Q: What does DFT-r2SCAN give for interstitial H in amorphous In-Si-Zn oxide (In:Si:Zn = 3:1:2) (mean over O sites bonded to 1 In + 1 Si + 1 Zn) (remark: a learned potential made the glass; not checked against measurements)?
A: The E − ⟨E⟩ over O sites at q = +1 is 0.26 eV.

Task: estimate the DFT-r2SCAN result for H at an interstitial site in amorphous Sn-Zn oxide (Sn:Zn = 1:2 at. ratio) (averaged over all O with 3 Sn and 1 Zn nearest neighbours) (remark: a learned potential made the glass; not checked against measurements).
Answer: E − ⟨E⟩ over O sites at q = +1 0.37 eV